Computed values

## Ba₂CPNIBr (space group Pm, no. 6), (2+2) SL
r²SCAN results
average nearest-neighbor distance around Br (CN = 4): 3.348 Å
average nearest-neighbor distance around I (CN = 4): 3.560 Å